formula & theory & remark & reaction enthalpy at 298 K [eV] \\
\hline
reaction Ir(C2H4)2Cp(g) + 9/4 H2O(g) → Ir(s) + 7/8 CpH(g) + 7/4 C2H4(g) + 9/8 CO2(g) + 21/8 H2(g) & ωB97M-V with measured sublimation enthalpies & this method missed its lab check & 0.87 \\